Calculated properties

crystal	space group	system	theory	remark	result
tetragonal calcium tin telluride CaSn₄Te₅	P4/mmm, tetragonal	(201) surface	r2SCAN+rVV10	-	surface energy 0.37 J/m²
Ta3Os	P4/mmm	(101) surface	r²SCAN	-	vacuum work function 3.89 eV
tetragonal Ag2 Ge1 Te4 Zn1	I-4, tetragonal	-	HSE06+D3	-	calculated lowest direct bandgap 1.05 eV; calculated density 6.17 g/cm3; energy above the convex hull of competing phases 20 meV/atom
BiGaO3	R3c	-	r²SCAN	-	maximum thickness-mode coupling k_t² for longitudinal bulk acoustic waves 39.6 %; maximum longitudinal piezoelectric strain coefficient 189.2 pC/N; piezoelectric coefficient e_33 along the direction of its maximum 5.13 C/m2; maximum effective transverse piezoelectric coefficient e31,f 9.04 C/m2; piezoelectric voltage coefficient g_33 along the direction of its maximum 150.3 mV m/N; largest ratio of the squared effective piezoelectric coefficient e31,f to the absolute permittivity 96.0 GPa
SbAsSe2S	P21/c	wavelength: 430, thickness: 500, diameter: 20, bias: 1.2, gap: HSE06, bands: semilocal	a photodiode's simulation (drift-diffusion, with HSE06's gap and AMSET on r2SCAN's bands)	-	photodiode f_3dB 14.67 GHz; quantum efficiency η at λ = 430 nm 100 %; η × f_3dB 14.67 GHz; saturation photocurrent density 2279.5 A/cm²
TiTaRu4GaGe	P4/mmm	temperature: 300	Boltzmann equation in PET-MAD, on a structure that the potential relaxed and DFT didn't	-	relative coherence contribution to the lattice thermal conductivity at room temperature (BTE, machine-learned potential) 0.96 %; 4-phonon scattering normalised by total scattering for heat-transporting modes at room temperature (phonon Boltzmann equation, MLFF) 10.3 %; mean free path above which phonons carry half of the heat at room temperature (Boltzmann transport, machine-learned potential) 25.6 nm; lattice thermal conductivity along the a axis at room temperature from the Boltzmann transport equation with a machine learning interatomic potential 18.55 W m-1 K-1; lattice thermal conductivity along the b axis at room temperature from the Boltzmann transport equation with a machine-learning potential 18.55 W m-1 K-1; c-axis lattice thermal conductivity at room temperature from the Boltzmann transport equation with a machine-learned potential 16.48 W m-1 K-1
Ge3SiTe6	R-3	-	r2SCAN+rVV10	-	bulk modulus K 15 GPa
cubic calcium magnesium molybdenum hydride Ca₂MgMoH₆	Fm-3m, cubic	-	r²SCAN	-	total magnetic moment per atom 0.00 μB per atom
tetragonal P1 S4 Sc5	I4/m, tetragonal	-	r²SCAN	-	calculated density 3.56 g/cm3; energy above the convex hull of competing phases 2 meV/atom; E_coh per atom 5.58 eV atom⁻¹; DOS at the Fermi level 0.51 per eV per atom
ScGe	Pnma	spin-orbit: if heavy	r2SCAN with the coupling to phonons	-	r2SCAN electronic specific heat coefficient γ, including any spin-orbit correction 2.44 mJ/(mol K²)
Pd2HfSe2S4	P-3m1	-	r2SCAN+rVV10	-	total magnetic moment per atom 0.00 μB per atom
orthorhombic nickel oxide Ni₅O₈	Imm2, orthorhombic	-	r2SCAN+U	-	calculated density 5.34 g/cm3; energy above the convex hull of competing phases 114 meV/atom
cubic lithium titanium iridium silicide LiTiIrSi	F-43m, cubic	-	r²SCAN	-	calculated density 8.65 g/cm3; energy above the convex hull of competing phases -116 meV/atom; E_coh per atom 5.43 eV atom⁻¹
cubic S2 Si1	I-43m, cubic	-	HSE	-	calculated lowest direct bandgap 4.49 eV
orthorhombic copper palladium oxide CuPd₄O₅	Cccm, orthorhombic	-	r2SCAN+U	-	largest atomic magnetic moment 0.64 μ_B; magnetization 0.00 T; magnitude of the spin polarization at the Fermi level 0.00 %; magnetic energy difference ΔE = E_other − E_FM (lowest-energy other order) -29 meV per magnetic atom
hexagonal chromium osmium carbide Cr₂Os₇C	P-6m2, hexagonal	-	r²SCAN	-	total magnetic moment per atom 0.00 μB per atom
triclinic Cr4 Ge1 O18 Ti5	P1, triclinic	-	r2SCANh	the magnetic order is undecided	total magnetic moment per atom 0.21 μB per atom
cubic manganese chloride MnCl₂	Fd-3m, cubic	(100) surface	r2SCAN+U+rVV10	-	surface energy 0.34 J/m²
tetragonal Be1 Cs8 O16 Ti4 Zn3	I-4, tetragonal	-	r²SCAN	-	average volume per atom 18.4 Å3/atom
tetragonal Hg2 S1 Se1	I-42d, tetragonal	temperature: 300, bands: hse06, doping: 20	Boltzmann transport in two models of scattering (r2SCAN's bands fitted to HSE06's, with spin-orbit coupling)	-	dual-sign Seebeck coefficient at room temperature -47 μV/K
Sn6Ge7Te10S3	R3	temperature: 300, bands: hse06, carriers: holes, doping: 19	AMSET without the carriers' screening of phonons (r2SCAN's bands fitted to HSE06's, with spin-orbit coupling)	-	fraction of hole scattering due to polar phonons in the pure crystal at room temperature 67 %; inverse hole lifetime due to polar phonons in the impurity-free crystal at room temperature 31.3 per ps; S (AMSET, p = 10¹⁹ cm⁻³, T = 300 K) 299 μV/K
ScAs	P63/mmc	-	r²SCAN	-	bulk modulus K 91 GPa
cubic scandium aluminum boride Sc₃AlB	Pm-3m, cubic	(221) surface	r²SCAN	-	vacuum work function 3.54 eV
MnCuAs	Pnma	-	r²SCAN	-	calculated density 7.06 g/cm3; energy above the convex hull of competing phases 49 meV/atom; E_coh per atom 3.58 eV atom⁻¹
rhombohedral Ge1 Se2 Sn1	R3m, rhombohedral	-	r²SCAN	-	ΔE_f -0.31 eV atom⁻¹
rhombohedral yttrium copper sulfide YCu₃S₃	R-3, rhombohedral	(0001) surface	r²SCAN	-	surface energy 0.43 J/m²
monoclinic scandium hafnium sulfide ScHf₃S₆	C2/m, monoclinic	-	r2SCAN+rVV10, from the optical spectrum	-	plasma frequency of the Drude term 4.36 eV
orthorhombic Al1 C1 N1 Si1	Pmn2₁, orthorhombic	-	r²SCAN	-	bulk modulus K 218 GPa
orthorhombic Al1 F6 N1 O1 Zn1	Imma, orthorhombic	(213) surface	r2SCAN+rVV10	perhaps lowered by a distortion	surface energy 0.46 J/m²
rhombohedral B4 Mg3 O1	R-3m, rhombohedral	-	r²SCAN	-	calculated density 2.88 g/cm3; energy above the convex hull of competing phases 52 meV/atom; E_coh per atom 4.92 eV atom⁻¹; DOS at the Fermi level 0.17 per eV per atom
gamma-MoC	P-6m2, hexagonal	(21-30) surface	r²SCAN	-	surface energy 3.64 J/m²
orthorhombic Li1 P3 Si2	Cmc2₁, orthorhombic	-	HSE	-	calculated bandgap energy 2.18 eV